Calculated properties

[hybrid DFT (HSE06)] Ge5Si (No. 4): theoretical widest gap in the density of states around E_F = 0.982 eV, theoretical HOMO-LUMO gap = 0.982 eV